Calculated properties

harmonic transition-state theory on optB88-vdW//rev-vdW-DF2 gives the reaction SiF4* → SiF3* + F* on Si-terminated IrSi(011) (axes b < a < c) precovered with 5.1 Cl per nm² (1.57 nm² cell) (remark: the same calculation in rev-vdW-DF2 missed its lab check on clean surfaces' barriers; the layer rearranges into a higher form than its reference, and a lower one may exist) a log10 of the forward rate constant in s⁻¹ (200 °C) of -4.0, a log10 of the forward rate constant in s⁻¹ (300 °C) of -1.4, a log10 of the forward rate constant in s⁻¹ (400 °C) of 0.5, a log10 of the backward rate constant in s⁻¹ (300 °C, per site at unit coverages) of 1.1 and a log10 of the reaction probability per collision from the gas (300 °C, if the layer doesn't block it) of -14.1.
PBEsol on r2SCAN geometries predicts that an added Ir atom in a-GeSe2 (q = +2, E_F = E_g/2 above the VBM, average of the lowest-energy sites of all cells) (remark: not checked against measurements; a learned potential made the glass; the guest binds to a flaw of the glass in some cells) has a solution energy (against bulk Ir) of 0.37 eV and a solution energy (against a free Ir atom) of -8.01 eV.
optB88-vdW on rev-vdW-DF2 geometries predicts that an ordered monolayer of the sulfonic acid C18H38O3S (R-SO3H → RSO3* + H*, R = octadecyl, H* on a surface anion) on bare rutile SnO2(110) (3.11 molecules per nm², 2 per cell) (remark: not checked against measurements; sensitive to the slab's thickness) has a reaction energy per molecule (from the uncoated surface and the gas, negative if favourable) of -4.81 eV.
TASK gives an N dangling bond (backed by two Si and one Ga) near the interface of Si3N4 on the polar faces of GaN (1.4 Å into the amorphous Si3N4 from interface 1, the Ga face, (0001), of GaN against Si3N4) (remark: one site in one model; the glass itself may hold the carrier; the carrier is trapped on other atoms nearby; the same calculation in HSE06 missed its lab check) a transition level above valence band of GaN (0/-1) of 0.78 eV.
rev-vdW-DF2//r2SCAN+rVV10 gives the etch reaction CuBr(s) + PMe3(g) → CuBr(PMe3)(g) of solid CuBr (F-43m) (remark: only r2SCAN+rVV10 has a lab check's verdict) an overall reaction energy per atom removed of -0.13 eV.
RPBE on r2SCAN geometries gives one impact of a neutral 25 eV C atom on restructured bare β-Si3N4(0001) surface (perpendicular impact, aimed 1.78 Å laterally from a N atom 0.8 Å beneath the top and 0.46 Å from a Si atom 1.9 Å beneath the top, 0 K slab, at the instant of greatest force on the projectile) (remark: not checked against measurements; one trajectory, not a mean) a potential energy (relative to the slab at rest and the projectile far away) of 16.44 eV.
PBEsol on HSE06 geometries predicts that the H_i-Ta_Hf associate in ordered Hf0.5Zr0.5O2 (Pc) (polar orthorhombic phase, Hf and Zr in alternate (001) planes, charge -1, spin 1/2, about C1 symmetry, nucleus: Ta with 1 H at 1.82 Å and 7 O at 2.01 to 2.75 Å, part of the defect and with the most spin) has a net spin on the atom (in its Voronoi cell) of 0.551 electrons.
HSE06 predicts that the Co_i-Zn_Si associate in diamond cubic elemental silicon (Fd-3m) (charge 0, spin 1/2, about Cs symmetry, nucleus: Si with 4 Si at 2.33 to 2.39 Å and 1 Co at 2.46 Å, 2.46 Å from the atom with the most spin) (remark: the ground state is unsure; may be spin-contaminated; the isotropic part lacks core polarization) has an isotropic ²⁹Si hyperfine coupling a of -21.8 MHz and an axial ²⁹Si hyperfine coupling b (A∥ = a + 2b) of 2.61 MHz.
HSE06 on r2SCAN geometries predicts that sulfur replacing phosphorus at the indium core of the Lomer edge dislocation in InP (indium monophosphide) (F-43m) (Burgers vector 1/2⟨110⟩, line along ⟨110⟩, glide plane (001), core structure: 5/7 ring, one defect per 16.7 Å of line) (remark: not checked against measurements; the crystal between the cell's cores is strongly sheared) has a most stable charge state (at the core, Fermi level at mid-gap) of 1 e and a most stable charge state (in the bulk, Fermi level at mid-gap) of 1 e.
r2SCAN on r2SCAN+rVV10 geometries predicts that the reaction Zr-O + H2 → Zr-H + H-O of one molecule with one Zr-O bond in Zr2Al2O7 in the amorphous state (at one 2 Å bond picked for a low product, with the attacked Zr bonded to 6 O, and the leaving O to 3 Zr at angles of 103° and 126° to the bond) (remark: barely checked against measurements; a learned potential made the glass; other bonds change too; probably about 0.2 eV too low, to judge by coupled cluster on molecules; the search is unsure in glasses with a metal; the attacked bond doesn't fully break) has a transition-state energy (relative to the free gas and the empty glass) of 1.35 eV.
r2SCAN on r2SCAN+rVV10 geometries gives a free-standing ZrO2 slab (parent phase: polar orthorhombic Pca21, orientation: (001), cation layers: 6) (polar axis ∥ c, 1×2 cell (53 Å²), per cell: 2 OH⁻ added on the (+) face, as many H⁺ on the (−) face, 1 mid-film Zr replaced by Mg, 1 O vacancy) (remark: not checked against measurements; the doped film is only metastable; includes a rearrangement of a face) a solution energy (taking up rock-salt MgO and giving off monoclinic ZrO2) of 0.576 eV per Mg.
PBEsol gives Mo at the Σ3 (111)[1-10] symmetric tilt grain boundary of bcc W (solute coverage of one atom per 0.70 nm²) (remark: only its sign in r2SCAN was checked against measurements) a Rice-Wang change in the work of separation per solute atom (negative if embrittling) (solute left where the cleavage finds it) of 0.01 eV.
ωB97X-D3(BJ) gives the transition state of the gas-phase abstraction Ir(EtCp)(CO)2 + NH2 → Ir(cyclo[C(CH2CH2)CHCHCHCH])(CO)2 + NH3 (doublet pathway) a C-H distance (breaking bond) of 1.31 Å, a C-H Mayer bond order (breaking bond) of 0.57, a N-H distance (forming bond) of 1.29 Å and a N-H Mayer bond order (forming bond) of 0.52.
r2SCAN predicts that an O vacancy near the interface of amorphous La2O3 on amorphous SiO2 (4.6 Å into the amorphous SiO2 from interface 2, at a site bonded to 2 Si, Fermi level at the VBM of amorphous La2O3, against O2 molecules) (remark: one site in one model; not checked against measurements) has a formation energy (charge 0) of 5.30 eV and a formation energy (charge -1) of 9.14 eV.
r2SCAN+rVV10 gives a Se vacancy with added NH near the interface of amorphous HfO2 on monolayer WSe2 (z = 1.6 Å into the WSe2 monolayer, with z = 0 at interface 1) (remark: one site in one model; the passivant doesn't stay bonded at the defect; not checked against measurements) a binding energy (positive if bound) relative to a free NH radical (charge -2 before and after) of 6.24 eV and a binding energy (positive if bound) relative to a free NH radical (Fermi level at the CBM of monolayer WSe2) of 6.19 eV.
r2SCAN predicts that F_O in hexagonal germanium(IV) oxide (net spin moment: 1 μB for charge 0, 0 μB for charge -1, metastable defect configuration for charge 0) (remark: one charge is never the lowest (negative U); it has rearranged away from the named sites; one vibration describes it poorly; from an extrapolated curve; such values missed their lab check) has a Huang Rhys factor (charge -1, from the geometry of charge 0) of 72.
r2SCAN predicts that the Be_Si-B_C associate in 4H-carborundum (4H host, defect charge -1, C site (C–Si 4 × 1.89 Å) and Si site (Si–C 4 × 1.89–1.90 Å)) (remark: such values missed their lab check) has an initial-state C 1s binding-energy shift from the perfect crystal (mean over 2 atoms 2.3 Å from the defect's centre, the lower in value of 2 sorts there) of -0.96 eV, an initial-state C 1s binding-energy shift from the perfect crystal (one atom 2.3 Å from the defect's centre, the higher in value of 2 sorts there) of -0.89 eV, an initial-state C 1s binding-energy shift from the perfect crystal (mean over 2 atoms 4.0 Å from the defect's centre, the lower in value of 2 sorts there) of -0.18 eV and an initial-state C 1s binding-energy shift from the perfect crystal (one atom 4.0 Å from the defect's centre, the higher in value of 2 sorts there) of -0.12 eV.
r2SCAN+rVV10 gives the polar Pca2₁ phase of Hf0.5Zr0.5O2 with 12.5 cat.% La and compensating vacancies on 3.12% of O sites ((001) thin film, 0% epitaxial strain, one Hf14Zr14La4O62 SQS supercell, lowest unconstrained path found for ferroelectric switching of 32 f.u.) (remark: the saddle is unconfirmed) a volume per cation site (at the transition state) of 35.05 Å³ and a calculated band gap (at the transition state) of 4.05 eV.
rev-vdW-DF2 gives Ti in place of one Si atom 5.3 Å below the Si-terminated ZrSi2(021) surface (axes c < a < b, Ti relaxes off the site) a height of Ti above the clean surface's top atoms of -4.47 Å, a displacement of Ti from the lattice site of 0.82 Å, a distance from Ti to the nearest Si of 2.44 Å, a distance from Ti to the nearest Zr of 2.74 Å, a Bader charge of Ti of 0.85 e and a largest displacement of a host atom of 0.27 Å.
binary-encounter-Bethe (BEB) theory on G0W0 levels//ωB97X-D3(BJ) gives gaseous RhCl4 (name: rhodium tetrachloride) (remark: not checked against measurements) a total electron-impact ionization cross section at 12 eV of 0.337 Å², a total electron-impact ionization cross section at 15 eV of 2.58 Å², a total electron-impact ionization cross section at 20 eV of 7.19 Å², a total electron-impact ionization cross section at 30 eV of 13.1 Å², a total electron-impact ionization cross section at 50 eV of 17.9 Å² and a total electron-impact ionization cross section at 70 eV of 18.7 Å².
rev-vdW-DF2 gives the band of the Mo-N stretch of N bonded to two C and two Mo (mixed with the skeletal bend at N bonded to two C and two Mo; one mode per cell) at the reacting site after the step NMe2* → MeN=CH2* + H* (earlier: NMe2 is adsorbed alone) on bare (110)-oriented Mo (slab model with a cell area of 1.1 nm²) (remark: such values missed their lab check in r2SCAN+rVV10; the product may have lower forms) a harmonic wavenumber of 423 cm-1.
ωB97M-V//ωB97X-D3(BJ) gives the reaction of SiI2(OCH3)2 with HI to form SiI3OCH3 and CH3OH in the gas phase (remark: this method missed its lab check on activation energies) an activation enthalpy at 298 K (from separated reactants, singlet path) of 87.0 kJ/mol.
HSE06-D3(BJ)//r2SCAN+rVV10 gives the reaction O-H* + SiH3(NiPr2) → O-SiH3* + HNiPr2 (first ligand exchange) on hydroxylated m-HfO2(001) (7.6 bridging OH nm⁻²) (computational cell spanning 1.06 nm^2) a calculated gap of the thin slab with its surface states (before the step) of 5.94 eV, a highest occupied level of the slab (before the step, relative to vacuum) of -7.85 eV and a lowest unoccupied level of the slab (before the step, relative to vacuum) of -1.92 eV.
HSE06 gives a Si dangling bond (backed by three C) with added OH near the interface of Al2O3 on 4H-SiC(0001) (0.9 Å deep in 4H-SiC, interface 1, Si-face (0001) 4H-SiC/Al2O3) (remark: one site in one model; the site was built around H, so may be tight; a lower structure may be missing; its depth differs with its charge; not checked against measurements) a binding energy (positive if bound) relative to a free OH radical (charge 0 before and after) of 5.74 eV, a binding energy (positive if bound) relative to a free OH radical (Fermi level at the VBM of 4H-SiC) of 4.09 eV, a binding energy (positive if bound) relative to a free OH radical (Fermi level at mid-gap of 4H-SiC) of 5.65 eV and a binding energy (positive if bound) relative to a free OH radical (Fermi level at the CBM of 4H-SiC) of 5.15 eV.